Computed values

crystal, space group, functional, remark, highest optical phonon frequency at Γ [cm-1]
Zn2HgSSe2, Imm2, PBEsol, without LO-TO splitting, 274